Computed values

| crystal | space group | functional | result |
|---|---|---|---|
| YbCr2Si2 | I4/mmm | r2SCAN | Im ε_inter at ħω = 0.5 eV 41; Im ε_inter at ħω = 0.75 eV 26; Im ε_inter at ħω = 1 eV 18; Im ε_inter at ħω = 1.25 eV 13; Im ε_inter at ħω = 1.5 eV 14; Im ε_inter at ħω = 2 eV 19 |
| SnNb3(PO4)6 | R3 | HSE06 | magnitude of the largest Nb magnetic moment within atomic spheres 0.48 μ_B |
| Co2MnO6 (cobalt manganese oxide) | Cmce | r²SCAN+U+rVV10 | magnitude of C_Q(Mn) 19.5 MHz; highest pure quadrupole resonance frequency of manganese 5.85 MHz |
| PbBi2MgO6 | R3 | r2SCAN | energy above the hull (EAH) 32 meV/atom; E_coh 4.12 eV/atom; D_calc 8.77 g/cm^3; formation energy with SOC -1.390 eV/atom |